First-principles data

At the r²SCAN+U level, F6 Ge2 Mn1 (P2$_{1}$/c) shows a F rms displacement from equilibrium along a, ⟨u_a²⟩^(1/2), at 298 K of 0.180 Å, a u$_{rms}$(F) along b at 298 K of 0.200 Å and a F c-axis RMS displacement at 298 K of 0.171 Å.